According to transition-state theory on rev-vdW-DF2//r²SCAN+rVV10 (no better than guessing on published processes), the initial uptake of MoOCl4 with no inhibitor on bare Mo(110) versus amorphous Ta2O5 with 4.7 OH per nm² (precursor at 10 Pa) (remark: this method missed its lab check on sticking probabilities; first steps on ideal surfaces, not a film's selectivity; one patch of a glass that a learned potential made; the slab has a lower form; this approach missed its lab check on selectivity; uptake on Mo(110) may be too high) has a log10 of the uptake rate on Mo(110) over that on Ta2O5 (250 °C) of 0.0, a log10 of the uptake rate on Mo(110) over that on Ta2O5 (400 °C) of 0.0 and a log10 of the uptake rate on Mo(110) over that on Ta2O5 (550 °C) of 0.0.